When the reaction O-H* + TiCl4 → O-TiCl3* + HCl at a full inhibitor layer of acetic acid (bound by AcOH + OH* → C2H3O2* + H2O; 3.4 per nm²), less one molecule per cell, on non-crystalline SiO2 with 4.1 surface OH groups per square nanometer (in-plane cell area 1.45 nm², pressure of the gas 10 Pa) is calculated with transition-state theory on optB88-vdW//r2SCAN+rVV10 (remark: not checked against measurements; one patch of a glass that a learned potential made; the slab has a lower form; with estimated vibrations), the Arrhenius activation energy for reaction from the adsorbed state (250 °C) is 0.84 eV, the log10 of the first-order rate constant for reaction of the adsorbed species, in s⁻¹, at 250 °C is 5.0, the decadic logarithm of the reverse reaction rate constant, k in s⁻¹, at 250 °C is 6.4, the Ea,des of the gaseous product at 250 °C (Arrhenius) is 0.44 eV, the log10 k_des (k_des in s⁻¹) for the gaseous product at 250 °C is 10.9 and the log10 of the reaction probability at 250 °C is -3.6.
When the reaction Hf(OtBu)4 → C16H35HfO4* + H* (by C-H scission; Hf(OtBu)4 = tetrakis(tert-butoxo)hafnium) at a full inhibitor layer of trimethoxy(propyl)silane (bound by Si(nPr)(OMe)3 → SiC5H13O2* + CH2O* + ½ H2; 2.0 per nm²), less one molecule per cell, on bare W(110) (1.48 nm² cell, gas at 10 Pa) is calculated with transition-state theory on optB88-vdW//r2SCAN+rVV10 (remark: not checked against measurements; the reference layer relaxed to a lower form; with estimated vibrations), the Arrhenius activation energy for reaction from the adsorbed state (250 °C) is 0.53 eV, the log10 of the first-order rate constant for reaction of the adsorbed species, in s⁻¹, at 250 °C is 4.6, the decadic logarithm of the reverse reaction rate constant, k in s⁻¹, at 250 °C is 2.6 and the log10 of the reaction probability at 250 °C is -1.8.
When the reaction Ru(chd)(CO)3 → Ru(chd)(CO)2* + CO (Ru(chd)(CO)3 = tricarbonyl(1,3-cyclohexadiene)ruthenium) on amorphous Si3N4 with 4.3 NH2 and 4.3 NH per nm² (1.16 nm² cell, gas at 10 Pa) is calculated with transition-state theory on r2SCAN+rVV10 (remark: this method missed its lab check on sticking probabilities; its edge-sharing tetrahedra may be unusually reactive; one patch of a glass that a learned potential made; the slab has a lower form), the Arrhenius activation energy for reaction from the adsorbed state (250 °C) is 1.61 eV, the log10 of the pre-exponential factor for the reaction from the adsorbed state in s⁻¹ at 250 °C is 13.2, the log10 of the first-order rate constant for reaction of the adsorbed species, in s⁻¹, at 250 °C is -2.4, the decadic logarithm of the reverse reaction rate constant, k in s⁻¹, at 250 °C is 6.3 and the log10 of the reaction probability at 250 °C is -13.5.
When the reaction OH* + Hthd → thd* + H2O (Hthd = 2,2,6,6-tetramethyl-3,5-heptanedione (enol)) on non-crystalline Al2O3 with 7.2 surface OH groups per square nanometer (in-plane cell area 2.22 nm², pressure of the gas 10 Pa) is calculated with transition-state theory on rev-vdW-DF2//r2SCAN+rVV10 (remark: this method missed its lab check on sticking probabilities; one patch of a glass that a learned potential made; the slab has a lower form), the Arrhenius activation energy for reaction from the adsorbed state (250 °C) is 0.52 eV, the log10 of the first-order rate constant for reaction of the adsorbed species, in s⁻¹, at 250 °C is 7.1, the decadic logarithm of the reverse reaction rate constant, k in s⁻¹, at 250 °C is 9.8 and the log10 of the reaction probability at 250 °C is -0.8.
We ran transition-state theory on optB88-vdW//r2SCAN+rVV10 on the reaction HfCp(NMe2)3 → C11H22HfN3* + H* (by C-H scission; HfCp(NMe2)3 = (cyclopentadienyl)tris(dimethylamido)hafnium) at a full inhibitor layer of trimethylamine (bound by NMe3 → C3H8N* + ½ H2; 3.2 per nm²), less one molecule per cell, on bare Ru(0001) surface (in-plane cell area 1.57 nm², pressure of the gas 10 Pa) (remark: not checked against measurements; with estimated vibrations) and found that its Arrhenius activation energy for reaction from the adsorbed state (250 °C) is 0.44 eV, its log10 of the first-order rate constant for reaction of the adsorbed species, in s⁻¹, at 250 °C is 4.1, its decadic logarithm of the reverse reaction rate constant, k in s⁻¹, at 250 °C is 7.6 and its log10 of the reaction probability at 250 °C is -4.7.